compound & symmetry & method & result \\
\hline
chalcopyrite ZnGeSb$_{2}$ & - & DFT-PBEsol & Hill-averaged shear modulus G$_{H}$ 27.65 GPa; VRH Young's modulus 70.49 GPa; elastic constant C$_{11}$ 77.80 GPa; elastic constant C$_{12}$ 39.31 GPa; elastic constant C$_{13}$ 39.29 GPa; elastic constant C$_{33}$ 77.69 GPa \\
MgHg$_{2}$Zn$_{2}$Te$_{5}$ & Imm2, no. 44 & DFT-r2SCAN & wavenumber of the lowest-lying optical phonon at the Brillouin zone centre (negative if imaginary) 15.32 cm^-1 \\